Computed values

We ran DFT-r2SCAN on Al4TeS5 (P1) and found that its m_e* is 0.43 m0.
We ran TASK on Bi4Rh4S3Se (R3) (remark: doubtful) and found that its m_e* is 0.47 m0.
When CuScTe2 (P-42_1m) is calculated with DFT-HSE06, the m_e* is 0.56 m0.
When NaRhTe2 (R-3m) is calculated with DFT (LDA) (remark: doubtful: the gap is so narrow that the bands may be inverted), the m_e* is 0.37 m0.
We ran DFT-PBEsol on CsLuSeTe (R3m) and found that its m_e* is 0.42 m0.
We ran TM on Al4As2GaP3 (I-4m2) (remark: doubtful) and found that its m_e* is 0.35 m0.
When Sr2AuP (R-3m) is calculated with DFT-PBEsol, the m_e* is 0.21 m0.
When AgI2Li4N (Immm) is calculated with DFT-r2SCAN, the m_e* is 0.28 m0.